When AuCl [P21/m] is calculated with r2SCAN+D4, the density is 7.72 g/cm³ and the energy above competing phases is 32 meV/atom. In experiments on AuCl (tetragonal, I41/amd), the density is 7.81 g/cm³.
When CrF2 [P-1] is calculated with r2SCAN+U, the density is 3.67 g/cm³ and the energy above competing phases is 47 meV/atom. Measurements on CrF2 (P21/c) find a density of 3.79 g/cm³ (298 K).
We ran DFT-PBE on antiperovskite Sr3SbN and found that its density is 4.69 g/cm³, its energy above competing phases is -143 meV/atom and its cohesive energy is 3.49 eV/atom.
We ran DFT-r2SCAN on Li4Ru5Ge3 [P3m1] and found that its density is 8.14 g/cm³, its energy above competing phases is 105 meV/atom, its cohesive energy is 4.29 eV/atom and its states at Fermi level is 0.55 per eV per atom.
When ZrCoAl5 [P4/mmm] is calculated with DFT-r2SCAN, the density is 4.24 g/cm³, the cohesive energy is 4.55 eV/atom and the states at Fermi level is 0.285 per eV per atom.
We ran optB86b-vdW on Ta3AsSe5 [Cm] and found that its density is 8.60 g/cm³, its energy above competing phases is 124 meV/atom and its states at Fermi level is 0.94 per eV per atom.
We ran DFT-r2SCAN on Sr2Bi2Ni3O12 [P312] and found that its density is 5.91 g/cm³, its energy above competing phases is 68 meV/atom and its cohesive energy is 4.41 eV/atom.
When Hf2Zr3O10 [Imm2] is calculated with DFT-r2SCAN, the density is 7.92 g/cm³, the energy above competing phases is 60 meV/atom and the cohesive energy is 7.59 eV/atom.